Computed values

[MACE-MPA-0+D3(BJ) (machine-learned potential)] H2KNaSe2 (space group Pm) (remark: doubtful: it relaxed to a cell whose proportions differ from the given one's by over 8%): ΔEf = -0.7 eV/atom